Computed values

Task: estimate the r2SCAN+rVV10 result for Ca3Pd2Al9 (space group Immm, no. 71).
Answer: ρ 3.57 g/cc, atomization energy per atom 4.01 eV per atom and Fermi-level density of states 0.322 per eV per atom

Task: estimate the DFT (r2SCAN) result for Ni9Ge4B2 (space group I-42m).
Answer: ρ 8.56 g/cc, energy relative to the most stable decomposition products 11 meV atom⁻¹, atomization energy per atom 4.93 eV per atom and Fermi-level density of states 0.37 per eV per atom